{"formula": "trigonal Cd2SSe", "sg": "P3m1, No. 156", "xc": "r2SCAN", "calculated band gap [eV]": 1.2}
{"formula": "tetragonal SrTiO3 (strontium titanium trioxide)", "sg": "P4/mmm, No. 123", "case": "Bi-on-Sr substitution, 1-in-6 doping, with +1% equibiaxial strain parallel to (001)", "xc": "PBE", "ΔE_sub [eV]": 5.5}